Calculated properties

Q: What does r2SCAN+rVV10 with HSE06 band edges give for a cubic ZnAl₂O₄(110)/tetragonal SnO₂(100) stack?
A: The VBO (film relative to the substrate) is 0.74 eV and the CBO (film relative to the substrate) is 3.93 eV.